Computed values

Calculations on La₃Co₂Sn₄ [C2/m, no. 12] with r2SCAN meta-GGA yield a mean spins with what they induce (Co) of 1.61 μB.
Calculations on Rb₄RuO₄ [I4/m, no. 87] with r2SCAN meta-GGA yield a mean spins with what they induce (Ru) of 2 μB.
Calculations on Mo2Co3Ga [P63/mmc] with r2SCAN meta-GGA yield a mean spins with what they induce (Co) of 2.04 μB.
Calculations on RbCaTiBr₆ [C2/c, no. 15] with r2SCAN+U+rVV10 yield a mean spins with what they induce (Ti) of 1 μB.
Calculations on GaGeMoO₆ [P4₂nm, no. 102] with r2SCAN+U yield a mean spins with what they induce (Mo) of 1 μB.
Calculations on CsKFe₂Cl₈ [C2/m, no. 12] with r2SCAN+U+rVV10 yield a mean spins with what they induce (Fe) of 5 μB.
With r2SCAN meta-GGA, we obtain for CuMg₂O₃ [Immm, no. 71] a mean spins with what they induce (Cu) of 0.75 μB.
With r2SCAN+U+rVV10, we obtain for Cs₃CoI₅ [Pnma, no. 62] a mean spins with what they induce (Co) of 3 μB.
Calculations on Rb₂RhF₆ [P3̄m1, no. 164] with r2SCAN meta-GGA yield a mean spins with what they induce (Rh) of 1 μB.
Calculations on MgCr₂Ir₃ [P4/mmm, no. 123] with r2SCAN meta-GGA yield a mean spins with what they induce (Cr) of 2.15 μB.
Calculations on FeRhF₆ [P3̄1c, no. 163] with r2SCAN+U yield a mean spins with what they induce (Fe) of 5 μB.
Calculations on Na₃Ca₂EuBiSb₂ [Amm2, no. 38] with r2SCAN+U yield a mean spins with what they induce (Eu) of 6.98 μB.
Calculations on LaV₂Ge₂ [I4/mmm, no. 139] with r2SCAN meta-GGA (remark: With all its spins parallel, the crystal lies 58 meV per spin above this order in r2SCAN, which is far less than in the model. So its spins don't follow the model, and none of these values can be relied on) yield a mean spins with what they induce (V) of 1.36 μB.
Calculations on CrTa2F12 [P-1] with r2SCAN+U+rVV10 yield a mean spins with what they induce (Cr) of 4 μB.
Calculations on LaTiSe₃ [Pnma, no. 62] with r2SCAN meta-GGA yield a mean spins with what they induce (Ti) of 1 μB.
Calculations on ZnCo₃O₇ [R3̄, no. 148] with r2SCAN+U yield a mean spins with what they induce (Co) of 1 μB.